First-principles data

With DFT (PBEsol), we obtain for Si3CO8 in P1 an average bond length from C to its 4 closest atoms of 1.385 Å.
Calculations on Si10GeC in Cm with r2SCAN meta-GGA yield an average bond length from C to its 4 closest atoms of 2.067 Å and an average bond length from Ge to its 4 closest atoms of 2.400 Å.